When the reaction cyclo[C(CH2CH3)(SiH2)CHCHCHCH]* → (EtCp)* + SiH2* on Ni/Si-terminated NiSi(010) (axes b < a < c) is calculated with optB88-vdW//rev-vdW-DF2 (remark: not checked against measurements), the reaction energy with each species adsorbed separately is -0.43 eV.
When the reaction CHC* → CH* + C* on N-terminated ε-TaN(10-11) is calculated with r2SCAN+rVV10//rev-vdW-DF2 (remark: not checked against measurements), the reaction energy with each species adsorbed separately is 0.08 eV.
We ran rev-vdW-DF2//r2SCAN+rVV10 on the reaction O-H* + SiMe3(NMe2) → O-SiMe3* + HNMe2 (SiMe3(NMe2) = (dimethylamino)trimethylsilane) on (0001) surface of β-Si3N4 with 6.0 OH and 6.0 NH groups per square nanometre (surface cell area 1.50 nm²) (remark: not checked against measurements; the slab has a lower form) and found that its final-state energy with products adsorbed, relative to reactants at infinite separation is -1.36 eV, its ΔE, separated reactants → separated products is -0.93 eV and its desorption energy of the gaseous by-product is 0.43 eV.
We ran ωB97M-V//r2SCAN+rVV10 on the reaction O-H* + HfCpCl3 → O-HfCl3* + CpH (HfCpCl3 = trichloro(cyclopentadienyl)hafnium) on amorphous HfO2 film surface with an areal OH density of 6.7/nm² (surface cell area 1.19 nm²) (remark: not checked against measurements; one patch of a glass that a learned potential made) and found that its final-state energy with products adsorbed, relative to reactants at infinite separation is -1.81 eV, its ΔE, separated reactants → separated products is -1.45 eV and its desorption energy of the gaseous by-product is 0.35 eV.
We ran rev-vdW-DF2//r2SCAN+rVV10 on the reaction [C6H6N]* + MoCl5 → Cl* + [C6H6N]MoCl4* at a full inhibitor layer of aniline (bound by aniline + OH* → C6H6N* + H2O; 2.3 per nm²) on hydroxylated monoclinic ZrO2(-111), with 4.5 bridging OH per nm² (1.33 nm² cell) (remark: not checked against measurements; in the adsorbed product the ligand only bridges to the surface) and found that its final-state energy with products adsorbed, relative to reactants at infinite separation is -1.60 eV.
We ran optB88-vdW//rev-vdW-DF2 on CCC(CH3)CO* → CCC(CH2)CO* + H* on Ru(10-15) (remark: not checked against measurements) and found that its reaction energy with each species adsorbed separately is 0.03 eV.
We ran optB88-vdW//rev-vdW-DF2 on the elementary step MoO(NH)(OH)* → MoO(H2O)N* on β-Mo2N(001) with Mo/N termination (remark: this method puts whole depositions too far uphill) and found that its reaction energy with each species adsorbed separately is 1.01 eV.
We ran optB88-vdW//rev-vdW-DF2 on the reaction Ti(N(CH3)2)2Cl2* → Ti(N(CH3)2)Cl2* + N(CH3)2* on Si-terminated C54-TiSi2(111) (remark: this method puts whole depositions too far uphill) and found that its reaction energy with each species adsorbed separately is 0.04 eV.
When the reaction [C2H5O]* + Hf(OtBu)4 → OtBu* + [C2H5O]Hf(OtBu)3 (Hf(OtBu)4 = tetrakis(tert-butoxo)hafnium) at a full inhibitor layer of ethanol (bound by EtOH → C2H5O* + ½ H2; 4.7 per nm²) on bare Cu(111) (1.48 nm² cell) is calculated with optB88-vdW//r2SCAN+rVV10 (remark: not checked against measurements; a surface atom is drawn up, over an unknown barrier), the ΔE, separated reactants → separated products is 1.02 eV.
We ran HSE06-D3(BJ)//r2SCAN+rVV10 on the reaction H* + H* → H2(g) (recombinative desorption) at neighbouring atoms of two dimers in one row (Si-H and Ge-H) on otherwise adsorbate-free Si0.75Ge0.25(001) 2×1 surface, epitaxially strained to Si (−1.0%) (2.36 nm² supercell) (remark: not checked against measurements; one random arrangement of the alloy) and found that its energy of reaction to the separated products is 1.24 eV, its reaction energy to the adsorbed products, before desorption is 1.14 eV and its desorption energy of the gaseous product is 0.10 eV.
We ran optB88-vdW//rev-vdW-DF2 on N–Si bond cleavage in adsorbed SiN, leaving N* and Si*, on IrAl(110) with mixed Al/Ir termination (remark: not checked against measurements) and found that its reaction energy with each species adsorbed separately is 0.23 eV.
We ran optB88-vdW//r2SCAN+rVV10 on the reaction [C4H9S]* + HfCl4 → Cl* + [C4H9S]HfCl3 at a full inhibitor layer of butanethiol (bound by BuSH + OH* → C4H9S* + H2O; 5.2 per nm²), less one molecule per cell, on amorphous InGaZnO4 film surface with an areal OH density of 6.9/nm² (surface cell area 1.16 nm²) (remark: not checked against measurements; in the adsorbed product the ligand only bridges to the surface; one patch of a glass that a learned potential made; the slab has a lower form) and found that its final-state energy with products adsorbed, relative to reactants at infinite separation is -0.80 eV.
When dissociation of adsorbed HCN into CH* and N* on Al-terminated Al3Ta(110) is calculated with RPBE//rev-vdW-DF2 (remark: not checked against measurements), the reaction energy with each species adsorbed separately is -0.39 eV.
When dissociation of adsorbed TiF4 into TiF3* and F* on Al-terminated Al3Ti(110) is calculated with RPBE//rev-vdW-DF2 (remark: this method puts whole depositions too far uphill), the reaction energy with each species adsorbed separately is 0.75 eV.
When the reaction cyclo[CCHCHCHCH]* → CHCHCHCHC* on Si-terminated ZrSi2(021) (axes c < a < b) is calculated with RPBE//rev-vdW-DF2 (remark: not checked against measurements), the reaction energy with each species adsorbed separately is 0.28 eV.
When the elementary step IrCl(CO)3* → Ir(CO)3* + Cl* on the Si-terminated (011) surface of IrSi (axes b < a < c) is calculated with r2SCAN+rVV10//rev-vdW-DF2 (remark: this method puts whole depositions too far uphill), the reaction energy with each species adsorbed separately is -1.04 eV.